Formula & Space group & System & Functional & Exothermicity of the O2 uptake reaction [eV per molecule] & O2 mass uptake (step 1) [%] \\
\hline
trigonal La3InAl2H18 & P-3 & species: O2 & r2SCAN & 10.06 & 8.0 \\